Simulation summary

hexagonal Y [P6₃/mmc], cleavage along the (0001) plane | r2SCAN (remark: this method missed its lab check; a lower, probably false magnetic state was set aside; leaves out plastic flow and lattice trapping) | Griffith mode-I fracture toughness 0.385 MPa m^0.5
rhombohedral Bi₂Te₃ [R-3m], cleavage along the (0001) plane, Bi2Te3-type structure | r2SCAN+rVV10 (remark: this method missed its lab check; leaves out plastic flow and lattice trapping) | Griffith mode-I fracture toughness (lowest over the crack front's directions) 0.101 MPa m^0.5 | Griffith mode-I fracture toughness (highest over the crack front's directions) 0.102 MPa m^0.5
cubic TiC [Fm-3m], cleavage along the (211) plane | r2SCAN (remark: this method missed its lab check; may depend on the slab's thickness; r2SCAN probably overstates the clean faces' magnetism; the clean faces are a reconstruction, which may need heat to form; leaves out plastic flow and lattice trapping) | Griffith mode-I fracture toughness 1.77 MPa m^0.5